Computed values

trigonal Pt2In3 (space group P-3m1, trigonal), uniaxial [11-20] strain of -3%, laterally clamped | r²SCAN (remark: doubtful) | total energy per atom referenced to zero strain 10.06 meV/atom
C5H9NO6S (space group P-1), -1.5% uniaxial strain along [001] | rVV10 | total energy per atom referenced to zero strain 0.187 meV/atom | uniaxial tensile stress (negative in compression) -0.416 GPa